At the transition-state theory on ωB97M-V//r2SCAN+rVV10 level, the reaction O-H* + WF6 → O-WF5* + HF at a full inhibitor layer of acetic acid (bound by AcOH + OH* → C2H3O2* + H2O; 3.4 per nm²), less one molecule per cell, on amorphous SiO₂ with 4.1 OH per 100 Å² of surface (surface cell area 1.45 nm², p = 10 Pa) (remark: not checked against measurements; one patch of a glass that a learned potential made; the slab has a lower form; with estimated vibrations) shows an activation energy of the reaction from the adsorbed state, from the local Arrhenius slope at 400 °C of 0.80 eV, a log10 of the forward rate constant from the adsorbed state (s⁻¹) at 400 °C of 5.9, a decadic logarithm of the reverse reaction rate constant, k in s⁻¹, at 400 °C of 6.4 and a decadic logarithm of the reaction probability per incident molecule at 400 °C of -7.8. According to transition-state theory on r2SCAN+rVV10, the reaction Ru(EtCp)2 → C14H17Ru* + H* (by C-H scission; Ru(EtCp)2 = bis(ethylcyclopentadienyl)ruthenium) at a full inhibitor layer of butanethiol (bound by BuSH → C4H9S* + ½ H2; 5.7 per nm²) on bare Ru(0001) (1.57 nm² cell, gas at 10 Pa) (remark: not checked against measurements; a structure isn't fully relaxed; from a constrained structure, not a true saddle; with estimated vibrations) has an activation energy of the reaction from the adsorbed state, from the local Arrhenius slope at 250 °C of 4.87 eV, a base-10 logarithm of the Arrhenius A factor for reaction from the adsorbed precursor state in s⁻¹ at 250 °C of 12.8, a log10 of the forward rate constant from the adsorbed state (s⁻¹) at 250 °C of -34.1 and a decadic logarithm of the reaction probability per incident molecule at 250 °C of -47.9. According to transition-state theory on rev-vdW-DF2//r2SCAN+rVV10, the reaction Mo(NtBu)2(NMe2)2 → Mo(NtBu)2(NMe2)* + NMe2* (Mo(NtBu)2(NMe2)2 = bis(tert-butylimido)bis(dimethylamido)molybdenum) at a full inhibitor layer of butanal (bound by butanal → C4H7O* + ½ H2; 5.9 per nm²) on pristine Mo(110) (surface cell area 1.54 nm², p = 10 Pa) (remark: not checked against measurements; a structure isn't fully relaxed; from a constrained structure, not a true saddle; with estimated vibrations) has an activation energy of the reaction from the adsorbed state, from the local Arrhenius slope at 250 °C of 5.20 eV, a log10 of the forward rate constant from the adsorbed state (s⁻¹) at 250 °C of -41.6 and a decadic logarithm of the reaction probability per incident molecule at 250 °C of -56.5. At the transition-state theory on optB88-vdW//r2SCAN+rVV10 level, the reaction O-H* + Ru(EtCp)2 → O-Ru(EtCp)* + EtCpH (Ru(EtCp)2 = bis(ethylcyclopentadienyl)ruthenium) at a full inhibitor layer of trimethoxy(propyl)silane (bound by Si(nPr)(OMe)3 + H* → SiC5H13O2* + CH4O; 1.8 per nm²) on TiN(111) covered by a complete O layer continuing the N sublattice, with H on one third of the O atoms (surface cell area 1.62 nm², p = 10 Pa) (remark: not checked against measurements; an unconfirmed saddle; with estimated vibrations) shows an activation energy of the reaction from the adsorbed state, from the local Arrhenius slope at 250 °C of 2.57 eV, a log10 of the forward rate constant from the adsorbed state (s⁻¹) at 250 °C of -11.2 and a decadic logarithm of the reaction probability per incident molecule at 250 °C of -20.6.